Calculated properties

At the PBE level, cubic Sb$_{2}$Se$_{3}$Y$_{4}$ (space group #215) shows a V/N of 36.4 Å³/atom.
At the PBE level, monoclinic CdSnO$_{3}$ (cadmium metastannate) (space group #12) (-1% biaxial strain in the (001) plane) shows a V/N of 13.9 Å³/atom.
At the LDA level, rhombohedral hafnium zirconium titanium telluride HfZrTiTe$_{6}$ (space group #146) shows a V/N of 27.1 Å³/atom.
According to PBEsol, GeSiO4 (space group C2221) (+1% uniaxial strain along [001]) has a V/N of 14.8 Å³/atom.